DFT results

bare W(100), one impact of a neutral 25 eV He atom, incident along the normal, on a line that passes 1.27 Å from W at the top and 1.01 Å from W 1.5 Å below the top, slab at 0 K, at the moment of the greatest force on the projectile by r2SCAN molecular dynamics (remark: one trajectory, not a mean) → force felt by the impacting particle 92.1 eV/Å, distance r from the incident particle to the nearest W atom 1.02 Å, depth of the incident particle beneath the highest host atom (negative when above) 0.69 Å, kinetic energy E_kin of the bombarding particle 0.62 eV
single-layer MoS2, one impact of a neutral 25 eV H atom, incident along the normal, on a line that passes 1.44 Å from S at the top and 1.89 Å from S at the top, slab at 0 K, at the moment of the greatest force on the projectile by r2SCAN molecular dynamics (remark: one trajectory, not a mean) → force felt by the impacting particle 5.2 eV/Å, distance r from the incident particle to the nearest Mo atom 1.45 Å, depth of the incident particle beneath the highest host atom (negative when above) 1.48 Å, kinetic energy E_kin of the bombarding particle 24.45 eV
Si(100)-(2×1), with one Cl on each dimer atom, one impact of a neutral 25 eV Ar atom, incident along the normal, aimed at a point 0.1 Å from the middle of the widest gap between the top atoms, on a line that passes 1.90 Å from Si 1.2 Å below the top and 0.15 Å from Si 2.5 Å below the top, slab at 0 K, at the moment of the greatest force on the projectile by r2SCAN molecular dynamics (remark: one trajectory, not a mean) → force felt by the impacting particle 25.8 eV/Å, distance r from the incident particle to the nearest Si atom 1.61 Å, kinetic energy E_kin of the bombarding particle 6.61 eV
(0001) graphite surface, one impact of a neutral 5 eV Ar atom, incident axis tilted 45° from the surface normal, two top-layer C atoms 1.42 and 0.43 Å off axis, slab T = 0 K, at the time step of largest force on the projectile by r2SCAN molecular dynamics (remark: one trajectory, not a mean) → force felt by the impacting particle 5.1 eV/Å, distance r from the incident particle to the nearest C atom 2.35 Å, depth of the incident particle beneath the highest host atom (negative when above) -2.07 Å
bare Cu(111), one impact of a neutral 25 eV Ne atom, incident along the normal, aimed at a point 0.1 Å from the highest Cu atom, on a line that passes 0.10 Å from Cu at the top and 1.36 Å from Cu 2.1 Å below the top, slab at 0 K, at the moment of the greatest force on the projectile by r2SCAN molecular dynamics (remark: the pseudopotentials make the closest collision's repulsion too low; one trajectory, not a mean) → force felt by the impacting particle 81.3 eV/Å, distance r from the incident particle to the nearest Cu atom 1.13 Å, depth of the incident particle beneath the highest host atom (negative when above) -1.04 Å, kinetic energy E_kin of the bombarding particle 0.70 eV
(100)-oriented Si0.5Ge0.5 (2×1 surface reconstruction, termination of 1 Cl/dimer atom), one impact of a neutral 25 eV Ar atom, incident along the normal, on a line that passes 1.58 Å from Cl 1.9 Å above the top and 1.82 Å from Si 2.5 Å below the top, slab at 0 K, at the moment of the greatest force on the projectile by r2SCAN molecular dynamics (remark: one trajectory, not a mean) → force felt by the impacting particle 12.3 eV/Å, distance r from the incident particle to the nearest Cl atom 1.95 Å, depth of the incident particle beneath the highest host atom (negative when above) -2.75 Å
fluorinated monoclinic HfO2(-111), with 18.3 F per nm², one impact of a neutral 50 eV Ar atom, incident along the normal, aimed at a point 0.1 Å from the middle of the widest gap between the top atoms, on a line that passes 1.73 Å from F 1.0 Å above the top and 1.85 Å from F 0.3 Å above the top, slab at 0 K, at the moment of the greatest force on the projectile by r2SCAN molecular dynamics (remark: one trajectory, not a mean) → force felt by the impacting particle 123.0 eV/Å, distance r from the incident particle to the nearest Hf atom 1.43 Å, depth of the incident particle beneath the highest host atom (negative when above) -0.80 Å, kinetic energy E_kin of the bombarding particle 6.66 eV
clean Pt(111) surface, one impact of a neutral 6.8 eV Xe atom, incident axis tilted 45° from the surface normal, two top-layer Pt atoms 1.31 and 1.61 Å off axis, slab T = 0 K, at the time step of largest force on the projectile by r2SCAN molecular dynamics (remark: one trajectory, not a mean) → force felt by the impacting particle 7.7 eV/Å, distance r from the incident particle to the nearest Pt atom 2.29 Å, depth of the incident particle beneath the highest host atom (negative when above) -1.79 Å, kinetic energy E_kin of the bombarding particle 3.44 eV